{"formula": "Ti2Co3Ir", "sg": "No. 166", "xc": "r2SCAN-L", "remark": "doubtful: it includes the strain energy of another functional's geometry", "formation enthalpy [eV/atom]": -0.34}
{"formula": "Hf4GeSi", "sg": "No. 124", "xc": "r2SCAN+rVV10+SOC", "remark": "doubtful: it includes the strain energy of another functional's geometry", "formation enthalpy [eV/atom]": -0.78}
{"formula": "Hf2ZrTaSi2", "sg": "No. 42", "xc": "MACE-MPA-0 (machine-learned potential)", "formation enthalpy [eV/atom]": -0.68}
{"formula": "HfSe2", "sg": "R-3m", "xc": "r2SCAN+D3(BJ)", "formation enthalpy [eV/atom]": -1.55}
{"formula": "SrCuGe", "sg": "No. 198", "xc": "r²SCAN", "remark": "doubtful: it includes the strain energy of another functional's geometry", "formation enthalpy [eV/atom]": -0.43}
{"formula": "Ba3NiO4", "sg": "R-3c", "xc": "SCAN+rVV10", "remark": "doubtful: it includes the strain energy of another functional's geometry", "formation enthalpy [eV/atom]": -2.48}
{"formula": "IrSn4", "sg": "No. 125", "xc": "PET-OMAD-S (machine-learned potential)", "formation enthalpy [eV/atom]": -0.24}
{"formula": "Y4Au4SiGe3", "sg": "No. 8", "xc": "r²SCAN", "formation enthalpy [eV/atom]": -0.93}